Calculated properties

crystal  space group  case  theory  result
AuInCr4S8  F-43m  spins alternating (001) planes  r²SCAN  largest local magnetic moment (spin contribution) 2.608 μ_B
Zn₂CdWO₆  Imm2  -  LAK  calculated energy gap 1.64 eV
PtZrTiS₆  -  nanosheet  RPBE  harmonic average of the effective mass of holes over crystal directions 0.424 m_0
ordered Si₀.₅Ge₀.₅  P3̄m1  -  HSE  calculated direct band gap 0.679 eV